{"compound": "bare Ir(111)", "system": "Cl atom (bonded to Ir of the surface; one of 4 alike) of intact adsorbed SnCl4, coverage 0.98 per nm²", "method": "r2SCAN+rVV10", "remark": "partly dissociated, with a bond stretched by over 18%; at best metastable, as a reacted form is lower", "bond length Cl-Ir (to the surface) [Å]": 2.37, "height above the adsorbate-free surface's top heavy atom [Å]": 2.4}